When V_Al defect in the interface region of Al2O3 on Al0.25Ga0.75N(0001) (depth 0.8 Å in Al0.25Ga0.75N, interface 1 = Ga-polar (0001) Al0.25Ga0.75N meeting Al2O3, 3 N + 1 O nearest neighbours) is calculated with HSE06 (remark: one site in one model), the spin-only total magnetic moment of the supercell, charge state -3 is 0.00 μ_B and the minimum O-N distance across the vacancy (q = -3) is 3.29 Å.
When a Si-site vacancy close to the SiO2/4H-SiC interface, model 3 with SiO2 on both polar faces (0.6 Å into 4H-SiC from interface 1, the Si face (0001) against SiO2, site bonded to 3 C + 1 O) is calculated with HSE06 (remark: one site in one model), the spin-only total magnetic moment of the supercell, charge state -4 is 0.00 μ_B and the d(C–C), shortest across the vacancy in the -4 charge state is 3.30 Å.
When a near-interfacial silicon vacancy in a SiO2/Si0.75Ge0.25 heterostructure ((110) orientation, Si0.75Ge0.25 strained in plane to match silicon) (6.5 Å from interface 2 on the Si0.75Ge0.25 side, at a site with 2 Ge and 2 Si nearest neighbours) is calculated with HSE06 (remark: one site in one model), the spin-only total magnetic moment of the supercell, charge state -1 is 1 μ_B, the minimum Si-Ge distance across the vacancy (q = -1) is 2.81 Å and the largest Hirshfeld atomic magnetic moment, on Si, in charge state -1 is 0.28 μ_B.
When a Si vacancy near the interface of Si2N2O on Si(001) (0.9 Å into the Si from interface 2, at a site bonded to 1 N + 1 O + 2 Si) is calculated with HSE06 (remark: one site in one model), the spin-only total magnetic moment of the supercell, charge state +1 is 1 μ_B, the minimum O-Si distance across the vacancy (q = +1) is 1.70 Å and the largest Hirshfeld atomic magnetic moment, on Si, in charge state +1 is 0.52 μ_B.
We ran HSE06 on a Ge dangling bond (backed by two Ge and one Si) with added F near the interface of SiO2 on relaxed Si0.25Ge0.75(001) (in the Si0.25Ge0.75, 0.5 Å away from interface 2) (remark: one site in one model) and found that its spin-only total magnetic moment of the supercell, charge state 0 is 0.00 μ_B, its length of the shortest bond formed by the F atom, with Ge, charge state 0 is 1.759 Å and its q_IAO(F), charge state 0 is -0.54 e.
When interstitial H near the interface of SiO2 on Si(001) (0.6 Å into the amorphous SiO2 from interface 1, bonded to 2 Si at charge +1, bonded to 1 Si at charge -1) is calculated with HSE06 (remark: one site in one model; its rebonding leaves an atom further out short of a bond), the spin-only total magnetic moment of the supercell, charge state 0 is 1 μ_B, the length of the shortest bond formed by the H atom, with Si, charge state 0 is 1.477 Å, the q_IAO(H), charge state 0 is -0.15 e and the largest Hirshfeld atomic magnetic moment, on Si, in charge state 0 is 0.48 μ_B.
When H_i near the amorphous-SiO2/β-Ga2O3(010) heterointerface (z = 3.4 Å into a-SiO2 (z = 0 at interface 1), nearest bonded atoms 1 O at q = +1 and 1 Si at q = -1) is calculated with HSE06 (remark: one site in one model; its depth differs with its charge), the spin-only total magnetic moment of the supercell, charge state -1 is 0.00 μ_B, the length of the shortest bond formed by the H atom, with Si, charge state -1 is 1.487 Å and the q_IAO(H), charge state -1 is -0.17 e.
When an O vacancy with added 2 H near the interface of Al-doped HfO2/SiO2 on Si(001) (0.5 Å into the amorphous SiO2 from interface 2, the first interface of SiO2 with HfO2) is calculated with HSE06 (remark: one site in one model; the passivant doesn't stay bonded at the defect), the spin-only total magnetic moment of the supercell, charge state +2 is 0.00 μ_B.